First-principles data

OH-terminated α-cristobalite SiO2(101) with 4.9 single Si-OH groups per nm², band of the Si-O stretch of OH bonded to Si (one mode per cell) at the reacting site after the step O-SiMe3* + MgCp2 → O-Mg(C5H5)* + Si(C5H5)Me3 (earlier: SiMe3(NMe2) binds at O-H and loses NMe2 as HNMe2), in-plane cell area of 1.6 nm²
functional: rev-vdW-DF2
remark: not checked against measurements; the product may have lower forms
IR intensity per cell from the dynamic dipole normal to the surface: 54 km/mol